DFT results

r2SCAN predicts that C on Si's site next to interstitial O in diamond cubic Si (Fd-3m) (charge 0, Cs symmetry, local vibrational mode: the 4th highest of 5) has a fractional contribution to the mode kinetic energy from a Si neighbour 1.63 Å away from the O of the defect of 0.38, a fractional contribution to the mode kinetic energy from a Si neighbour 1.61 Å away from the O of the defect of 0.31, a fraction of the mode's kinetic energy localized on the defect's C atom of 0.20, a fractional contribution to the mode kinetic energy from a Si neighbour 1.97 Å away from the C of the defect of 0.05 and a fraction of the mode's kinetic energy localized on the defect's O atom of 0.02.
r2SCAN+rVV10 predicts that the reaction GaMe3 → C3H8Ga* + H* (by C-H scission; GaMe3 = trimethylgallium) at a full inhibitor layer of butanethiol (bound by BuSH → C4H9S* + ½ H2; 5.9 per nm²) on clean molybdenum (110) surface (1.54 nm² supercell) (remark: an unconfirmed saddle) has an interatomic distance between the reacting carbon and hydrogen atoms at the transition state of 1.33 Å, an interatomic distance between the reacting hydrogen and molybdenum atoms at the transition state of 1.88 Å and an interatomic distance between the reacting carbon and molybdenum atoms at the transition state of 2.70 Å.